Computed values

Pb2ZrTiO6 (space group I4/m), -1.6% biaxial strain in the (001) plane by PET-OMat-S (machine-learned potential) => atomic volume 13.2 Å3/atom
Ru-Cu-Al compound RuCuAl (space group #216) by vdW-DF2 => formation energy from the elements 0.10 eV atom⁻¹
zinc telluride (ZnTe) (space group #63) by MS2 (remark: doubtful: it includes the strain energy of another functional's geometry) => formation energy from the elements -0.13 eV atom⁻¹; vs expt.: ZnTe (zincblende, F-43m): formation enthalpy = -119.2 kJ/mol (298 K)
VW (space group Cmmm), -3% biaxial strain in the (001) plane by GGA-PBE => DOS near EF (about ±0.2 eV) 0.856 states/eV per atom, mean carrier speed at the Fermi energy 5.150 10⁵ m/s, E_strained − E_unstrained 32.21 meV per atom, average in-plane stress (tensile positive) -11.80 GPa